[r²SCAN] KRbSn2S3 (R-3m): volume = 35.2 Å³/atom